First-principles data

| crystal | case | method | remark | result |
|---|---|---|---|---|
| gas-phase reaction Sn(iPr)(NMe2)3 → SnH(iPr)(NMe2)2 + MeN=CH2 | - | r2SCAN-D4//PBE0-D3(BJ) | not checked against measurements | activation enthalpy at 298 K (one step) 213.0 kJ/mol |
| addition reaction MoO2Cl2 + SiH4 → Mo(SiH3O)(OH)Cl2 in the gas phase | - | PW6B95-D3(BJ)//ωB97X-D3(BJ) | not checked against measurements | activation enthalpy at 298 K (from separated reactants, singlet path) 158.2 kJ/mol |
| gas-phase protolysis InCp + HCOOH → In(HCOO) + CpH | - | r2SCAN-D4//ωB97X-D3(BJ) | the same calculation in ωB97M-V missed its lab check on activation energies | activation enthalpy at 298 K (from separated reactants, singlet path) 28.0 kJ/mol |
| gas-phase reaction Al(EtCp)Cl2 → AlHCl2 + cyclo[C(CHCH3)CHCHCHCH] | - | optB88-vdW//PBE0-D3(BJ) | the same calculation in ωB97M-V missed its lab check on main-group barriers; the saddle lies below the separated products; a bond opens before this saddle, over an unknown barrier | activation enthalpy at 298 K (one step) 146.4 kJ/mol |
| the gas-phase reaction SiCl3OC(CH3)(CHC(CH3)(O)) → CH3C(O)CHCCH2 + SiCl3OH | - | ωB97M-V//PBE0-D3(BJ) | this method missed its lab check on main-group barriers | activation enthalpy at 298 K (one step) 309.1 kJ/mol |
| protolytic elimination of HF from HfF4 + HCl to form HfClF3 in the gas phase | - | PBE0-D3(BJ)//ωB97X-D3(BJ) | the same calculation in ωB97M-V missed its lab check on activation energies; the saddle lies below the separated products | activation enthalpy at 298 K (from separated reactants, singlet path) 3.8 kJ/mol |
| gas-phase reaction HfI4 + SiF(OH)(OSiH3)2 → Hf(OSiF(OSiH3)2)I3 + HI | second reactant: a molecular model of a silanol beside a fluoride; surface modeled: silica | r2SCAN-D4//ωB97X-D3(BJ) | not checked against measurements; another of the model's groups binds in the highest saddle, which may lie too low | activation enthalpy at 298 K (from separated reactants, singlet path) -1.1 kJ/mol |
| the gas-phase oxidative addition CuI + H2 → CuH2I | - | r2SCAN-D4//ωB97X-D3(BJ) | the same calculation in ωB97M-V missed its lab check on activation energies | activation enthalpy at 298 K (from separated reactants, triplet path) 243.0 kJ/mol |
| gas-phase reaction AlH2Br → AlH + HBr | - | r2SCAN-D4//PBE0-D3(BJ) | not checked against measurements; the saddle lies below the separated products | activation enthalpy at 298 K (one step) 263.6 kJ/mol |
| gas-phase reaction Si(CH3)3(OCH3) + SiH(OSiH3)3 → SiH(CH3)3 + Si(OCH3)(OSiH3)3 | second reactant: a molecular model of a hydride; surface modeled: silica | r2SCAN-D4//ωB97X-D3(BJ) | not checked against measurements | activation enthalpy at 298 K (from separated reactants, singlet path) 96.8 kJ/mol |
| gas-phase reaction Ta((CH3)3CN)(N(CH3)2)3 → TaH((CH3)3CN)(N(CH3)2)2 + CH3NCH2 | - | CCSD(T)//PBE0-D3(BJ) | the same calculation in ωB97M-V missed its lab check on main-group barriers; the saddle lies below the separated products | activation enthalpy at 298 K (one step) 181.9 kJ/mol |
| the gas-phase protolysis CoCp(CO)2 + HCl → CoCl(CO)2 + CpH | - | ωB97M-V//ωB97X-D3(BJ) | this method missed its lab check on activation energies | activation enthalpy at 298 K (from separated reactants, singlet path) 116.2 kJ/mol |
| gas-phase conversion of CuCl to Cu(SiHCl2) via silylation by SiH2Cl2 with release of HCl | - | r2SCAN-D4//ωB97X-D3(BJ) | not checked against measurements; the saddle lies below the separated products | activation enthalpy at 298 K (from separated reactants, singlet path) 23.5 kJ/mol |
| gas-phase reaction Zn(tBu)2 → ZnH(tBu) + Me2C=CH2 | - | ωB97M-V//PBE0-D3(BJ) | not checked against measurements | activation enthalpy at 298 K (one step) 187.9 kJ/mol; Gibbs energy of activation at 298 K and 1 bar (one step) 185 kJ/mol; Gibbs energy of activation at 500 K and 1 bar (one step) 183 kJ/mol; Gibbs energy of activation at 700 K and 1 bar (one step) 181 kJ/mol |
| gas-phase reaction TiCp(OiPr)3 → TiCp(OH)(OiPr)2 + propene | - | ωB97M-V//PBE0-D3(BJ) | not checked against measurements | activation enthalpy at 298 K (one step) 245.1 kJ/mol; Gibbs energy of activation at 298 K and 1 bar (one step) 246 kJ/mol; Gibbs energy of activation at 500 K and 1 bar (one step) 245 kJ/mol; Gibbs energy of activation at 700 K and 1 bar (one step) 245 kJ/mol |
| gas-phase oxidative addition MoCp2 + SiH2Cl2 → Mo(SiH2Cl)Cp2Cl | - | PBE0-D3(BJ)//ωB97X-D3(BJ) | the same calculation in ωB97M-V missed its lab check on activation energies | activation enthalpy at 298 K (from separated reactants, triplet path) -14.2 kJ/mol |
| gas-phase reaction Si(NEt2)(OMe)3 → SiH(OMe)3 + EtN=CHMe | - | ωB97M(2)//PBE0-D3(BJ) | not checked against measurements | activation enthalpy at 298 K (one step) 303.5 kJ/mol |
| gas-phase reaction Si(NHEt)(NMe2)3 → SiH(NMe2)3 + HN=CHMe | - | r2SCAN-D4//PBE0-D3(BJ) | not checked against measurements | activation enthalpy at 298 K (one step) 297.1 kJ/mol |
| gas-phase reaction SiI3N(CH3)2 → CH3NCH2 + SiHI3 | - | RPBE//PBE0-D3(BJ) | the same calculation in ωB97M-V missed its lab check on main-group barriers | activation enthalpy at 298 K (one step) 260.5 kJ/mol |
| gas-phase reaction SiPh(OMe)3 → SiHPh(OMe)2 + HCHO | - | PBE0-D3(BJ) | not checked against measurements | activation enthalpy at 298 K (one step) 296.0 kJ/mol; activation entropy at 298 K and 1 bar (one step) -20 J/(mol K) |
| gas-phase reaction Rh(Me-amd)(C2H4)2 + NH3 → Rh(NH2)(C2H4)2 + HMe-amd | Me-amd: N,N'-dimethylacetamidinato | r2SCAN-D4//PBE0-D3(BJ) | not checked against measurements; the saddle lies below the separated products; the barrier from the reactants' complex may be much higher | activation enthalpy at 298 K (one step, from separated reactants) -10.6 kJ/mol |
| gas-phase reaction IrF5 + H2 → IrHF4 + HF | - | CCSD(T)//PBE0-D3(BJ) | not checked against measurements; oxidative addition wasn't searched | activation enthalpy at 298 K (one step, from separated reactants) 3.5 kJ/mol |
| gas-phase conversion of Al(CH3)2Cl to Al(SiCl3)(CH3)Cl via silylation by SiHCl3 with release of CH4 | - | PW6B95-D3(BJ)//ωB97X-D3(BJ) | not checked against measurements | activation enthalpy at 298 K (from separated reactants, singlet path) 127.0 kJ/mol |
| gas-phase reaction Si(OCH3)3(CH2CH2CH3) + Si(OH)2(OSiH3)2 → Si(OCH3)2(CH2CH2CH3)(OSi(OH)(OSiH3)2) + CH3OH | second reactant: a molecular model of a geminal silanol; surface modeled: silica | ωB97M-V//ωB97X-D3(BJ) | not checked against measurements | activation enthalpy at 298 K (from separated reactants, singlet path) 52.1 kJ/mol |
| gas-phase reaction Ru(C2H5)Cp(CO) + SiH3OH → RuH(OSiH3)(C2H5)Cp(CO) | second reactant: a molecular model of a lone silanol, in its smallest model; surface modeled: silica | PW6B95-D3(BJ)//ωB97X-D3(BJ) | not checked against measurements | activation enthalpy at 298 K (from separated reactants, singlet path) 82.6 kJ/mol |
| the gas-phase reaction Ti(OMe)4 + HF → TiF(OMe)3 + MeOH | - | r2SCAN-D4//PBE0-D3(BJ) | not checked against measurements; the reactants first form a complex; the barrier from the reactants' complex may be much higher | activation enthalpy at 298 K (one step, from separated reactants) -42.0 kJ/mol |
| gas-phase ligand exchange NbH3Cp2 + Al(CH3)3 → NbH2(CH3)Cp2 + AlH(CH3)2 | - | ωB97M-V//ωB97X-D3(BJ) | not checked against measurements | activation enthalpy at 298 K (from separated reactants, singlet path) 109.8 kJ/mol |
| gas-phase reaction Nb(NMe2)5 → NbH(NMe2)4 + MeN=CH2 | - | CCSD(T)//PBE0-D3(BJ) | not checked against measurements; the saddle lies below the separated products | activation enthalpy at 298 K (one step) 146.4 kJ/mol |
| gas-phase reaction Ge(hmds)2 + NH3 → Ge(NH2)(hmds) + SiMe3(NHSiMe3) | hmds: bis(trimethylsilyl)amido | r2SCAN-D4//PBE0-D3(BJ) | not checked against measurements; the barrier from the reactants' complex may be much higher | activation enthalpy at 298 K (one step, from separated reactants) 15.7 kJ/mol |
| the gas-phase reaction IrF5 + SiH4 → IrHF4 + SiH3F | - | PBE0-D3(BJ) | not checked against measurements; the reactants first form a complex; oxidative addition wasn't searched | activation enthalpy at 298 K (one step, from separated reactants) -104.7 kJ/mol; activation entropy at 298 K and 1 bar (one step, from separated reactants) -161 J/(mol K) |
| gas-phase reaction CH3CH(CH3)NHCCH → CH3CHCH2 + CHCNH2 | - | ωB97M(2)//PBE0-D3(BJ) | the same calculation in ωB97M-V missed its lab check on main-group barriers | activation enthalpy at 298 K (one step) 293.7 kJ/mol |
| gas-phase reaction GeH3(NH2) → GeH2 + NH3 | - | PBE0-D3(BJ) | not checked against measurements | activation enthalpy at 298 K (one step) 226.8 kJ/mol; activation entropy at 298 K and 1 bar (one step) 3 J/(mol K) |